First-principles data

Formula  Case  Theory  Remark  Result
clean (0001) facet of Ru  reaction [C6H17N2Si]* + Ru(C6H6)(chd) → [C6H17N2Si]Ru(C6H6)* + chd (Ru(C6H6)(chd) = (benzene)(1,3-cyclohexadiene)ruthenium) at a full inhibitor layer of bis(dimethylamino)dimethylsilane (bound by SiMe2(NMe2)2 → SiC6H17N2* + ½ H2; 1.9 per nm²), simulation cell cross-section 1.57 nm²  r²SCAN+rVV10  not checked against measurements  ΔE, separated reactants → separated products 2.36 eV
surface reaction Al(N(CH<sub>3</sub>)<sub>2</sub>)Cl(ads) → Al(N(CH<sub>3</sub>)<sub>2</sub>)(ads) + Cl(ads) on Al<sub>3</sub>Ta(110) with Al termination  -  r²SCAN+rVV10//rev-vdW-DF2  this method puts whole depositions too far uphill  reaction energy E<sub>rxn</sub>, non-interacting separate adsorbates 0.90 eV